Calculated properties

Formula, Space group, System, Functional, Remark, Result
gaseous Ta(C8H16N2)(C5Me5)(NHtBu) (C8H16N2 has SMILES C=C([N-]C(C)C)[N-]C(C)C), -, "from the crystal, s.g. P21/c, 4 f.u./primitive cell", r2SCAN on an unrelaxed geometry taken from a crystal, -, relative energy of the S = 3/2 state with respect to the S = 1/2 state 297 kJ/mol
O_i point defect near the interface of a-Al2O3 on a-InGaZn4O7, -, "0.1 Å into a-Al2O3 from interface 1, q = +2: 2 O neighbors, q = -2: 2 Al + 3 Zn neighbors, E_F = E_VBM(a-InGaZn4O7), O2 molecule reference", HSE, one site in one model; includes a wider rearrangement of the stack; the defect moves or rebonds away from this site; not converged with the cell's size; not checked against measurements, E^f (q = -2) 3.95 eV
fluorinated hexagonal wurtzite (P6_3mc) ZnO(10-10) with 11.9 F/nm², -, "ligand transfer F* + SiBr(CH3)3 → Br* + SiF(CH3)3, which hands Br to a top Zn atom (originally bonded to 4 F and 1 O), simulation cell with a 1.34 nm² cross-section parallel to the surface", r2SCAN+rVV10, "the surface is metastable, as it has a lower form", Bader charge on the reacting Zn atom in the transition state 1.40 e; Bader charge on the reacting F atom in the transition state -0.84 e; Bader charge on the reacting Si atom in the transition state 2.88 e; Bader charge on the reacting Br atom in the transition state -0.57 e
"rearranged form of fluorinated α-Al2O3(1-102), with terminal F and bridging F, after adsorbing 3.3 HF per nm²", -, "removal of one surface atom as H2O(g), simulation cell with a 1.22 nm² cross-section parallel to the surface", HSE06//r2SCAN+rVV10, "not checked against measurements; a rebuilt layer, which a real surface needn't reach; an upper bound", "lowest-energy removal cost among the sites examined, any ligands taken off the surface 2.64 eV"
α-cristobalite SiO2(101) with 4.9 Q³ silanols/nm², -, "Cl atom (in C6H18ClInSbSi2; bonded to In; accepting an H bond from O) of the adsorbed product of the step O-InCl2* + Sb(SiMe3)3 → O-InCl(Sb(SiMe3)2)* + SiMe3Cl (earlier: InCl3 monomer binds at O-H and loses Cl as HCl), surface coverage 0.61 nm⁻²", PBEsol ΔSCF on r2SCAN+rVV10 geometries, "its lab check passed, but had no case like this; the product may have lower forms; less sure, as electrons probably drifted into a level that the hole pulls down", "Cl 2p3/2 core-level binding energy (CLBE, from the surface's pre-adsorption vacuum level, aligned to one measured peak) 204.42 eV"
amorphous ternary oxide containing gallium and zinc in a mole ratio of 1 to 5, -, "Zn atom (bonded to 4 O; 3.98 Å from the defect) at an O vacancy (charge 0; the missing O was bonded to 5 Zn; nearest metals Zn at 1.9 Å, Zn at 2.0 Å, Zn at 2.1 Å, Zn at 2.4 Å and Zn at 2.6 Å)", HSE06 on r2SCAN geometries, "such values missed their lab check; a learned potential made the glass; the sign means little, as η is near 1", ⁶⁷Zn NMR quadrupolar coupling parameter C_Q 25.2 MHz
monoclinic Ga2O3, -, "Li_i–Fe_Ga, charge +1, spin 5/2, on the Ga site with 6 O at a mean 2.00 Å, about C1 symmetry, nucleus: O with 3 Ga at 1.87 to 2.08 Å and 1 Fe at 2.11 Å, 2.11 Å from the atom with the most spin", HSE, -, p contribution to the site's PAW-sphere spin magnetisation 0.062 electrons
rutile GeO2, P42/mnm, "Mo on Ge's site, charge +1, spin 1/2, about D2h symmetry, nucleus: O with 2 Ge at 1.89 to 1.94 Å and 1 Mo at 1.94 Å, 1.94 Å from the atom with the most spin, mean of 4 alike", HSE, -, a_iso(¹⁷O) 5.09 MHz; anisotropic ¹⁷O hyperfine coupling constant b (A∥ = a + 2b) -3.47 MHz; ¹⁷O quadrupolar coupling constant C_Q 3.78 MHz; EFG asymmetry parameter η 0.89; local spin population from Voronoi analysis 0.023 electrons; spin-up minus spin-down s occupation in the atom's PAW sphere -0.001 electrons
Si–Si oxidation reaction between the HO2⁻ anion and the SiH(SiH3)2–SiH3 molecular cluster model of silicon in water, -, "1 mol L⁻¹ etchant, stepwise oxidation mechanism, no extra explicit waters", PBE0-D3(BJ)/SMD//B3LYP-D4, "this method missed its lab check; with so few waters the separated reactants lie too high, so the etchant seems too reactive", G(reactant complex) − G(separated reactants) at 25 °C 23.7 kJ/mol; Gibbs free energy of the intermediate (adduct) relative to the separated reactants at 25 °C -7.5 kJ/mol; relative free energy ΔG of transition state 2 (Si–O formation with rupture of Si–Si and O–O) at 25 °C with the separated reactants taken as zero 9.7 kJ/mol; Gibbs energy ΔG of the post-reactive complex relative to the reactants at infinite separation (25 °C) -479.2 kJ/mol
single Br atom with free-standing divacancy-containing graphene, -, -, HSE06-D3(BJ) on r2SCAN+rVV10 geometries, barely checked against measurements, "energy required to remove the atom from its most stable site to the free-atom state 0.94 eV; ΔE relative to ½ Br2, deepest site 0.21 eV; lowest-energy-site energy relative to adsorption on the pristine layer -0.36 eV"
Ta, "Im-3m, no. 229", "randomly distributed substitutional Mo on Ta sites, c = 3.0/100 per lattice site, no phonons, direction-averaged", PBEsol + Kubo-Greenwood, "spin-orbit coupling, which is left out, would probably raise it", residual electrical resistivity 2.6 μΩ·cm; ρ_res/c (c = defect concentration) 0.87 μΩ cm per % of sites
InAl3P4, "P-43m, no. 215", "Ga_In, ordered alloy", DD-RSH-CAM, -, only stable charge state 0.00 e
gas-phase dissociative ionization e⁻ + Si(CH2SiMe3)Cl3 → SiCl3⁺ + CH2SiMe3 + 2 e⁻, -, -, CCSD(T)//ωB97X-D3(BJ), not checked against measurements, reaction threshold energy from thermochemistry at 0 K 11.93 eV
dissociation of adsorbed Ti(CH3)Cl3 into adsorbed TiCl3 and CH3 on Al-terminated Al3Ti(110) with 17.1 preadsorbed H atoms per nm², -, 1.4 nm² of surface per periodic cell, harmonic transition-state theory on RPBE//rev-vdW-DF2, "the saddle has no imaginary mode on a rigid slab; the layer rearranges into a higher form than its reference, and a lower one may exist; the search may have missed a lower arrangement of the layer; any barrier to entering the layer is left out; may be too fast, as any rise to the separated fragments isn't counted", "log10(s_r) at 300 °C, with s_r the reactive sticking coefficient without blocking by the layer -9.1"
"S-doped BAs (F-43m, 3.12% of As sites substituted, 1.1×10²¹ cm⁻³)", -, "neutral dopants in a periodic supercell, undoped r2SCAN lattice parameters, without SOC", HSE06 on r2SCAN geometries, not checked against measurements, "Fermi energy referenced to the CBM (RBA, dopant-free host, same electron density) 0.307 eV; density of states at E_F with the host bands unperturbed and E_F shifted to give the same electron concentration 6.7e+21 per eV per cm³"
molybdenum interstitial in amorphous MgAl2O4, -, "defect charge +3, ensemble average over cells", r²SCAN, not checked against measurements; a learned potential made the glass, energy barrier to migrate 10 Å from the most stable site 3.29 eV